Computed values

We ran r2SCAN meta-GGA on YCu3Ti4O12 in Im-3 and found that its shear elastic modulus is 114 GPa and its elastic modulus is 293 GPa.
When Nd2Al3Si in Pmm2 is calculated with r2SCAN meta-GGA, the shear elastic modulus is 58 GPa and the elastic modulus is 139 GPa.
We ran r2SCAN meta-GGA on Sc4FeAl3 in P4/mmm and found that its shear elastic modulus is 49 GPa and its elastic modulus is 123 GPa.
When YV6Sn6 in P6/mmm is calculated with DFT (PBEsol), the shear elastic modulus is 90 GPa and the elastic modulus is 221 GPa.
We ran r²SCAN+rVV10 on ZrAsTe in Immm and found that its shear elastic modulus is 48 GPa and its elastic modulus is 117 GPa.
We ran r²SCAN+rVV10 on Sn$_{2}$H$_{3}$CPO$_{3}$Cl$_{2}$ in P$\bar{1}$ and found that its shear elastic modulus is 12 GPa and its elastic modulus is 29 GPa.
When HfAu4 in I4/m is calculated with r2SCAN meta-GGA, the shear elastic modulus is 38.8 GPa and the elastic modulus is 108 GPa.
We ran r2SCAN meta-GGA on PrCuAl3 in I4mm and found that its shear elastic modulus is 59 GPa and its elastic modulus is 146 GPa.
We ran r2SCAN meta-GGA on NbGaGe in Fdd2 and found that its shear elastic modulus is 102 GPa and its elastic modulus is 248 GPa.
We ran r2SCAN meta-GGA on MnZnSb in P21/m and found that its shear elastic modulus is 37 GPa and its elastic modulus is 92 GPa.
When Ga$_{2}$Te$_{2}$Se in Imm2 is calculated with r²SCAN+rVV10, the shear elastic modulus is 20 GPa and the elastic modulus is 49 GPa.
When Mn$_{2}$FeTaO$_{6}$ in R3 is calculated with r²SCAN+U, the shear elastic modulus is 64 GPa and the elastic modulus is 171 GPa.